Q: What does MACE-MPA-0 (machine-learned potential) give for SrBiBS4 (space group C2/m) (-1.2% biaxial strain in the (100) plane)?
A: The energy relative to the unstrained cell is 1.458 meV/atom and the mean in-plane stress, positive in tension is -0.831 GPa.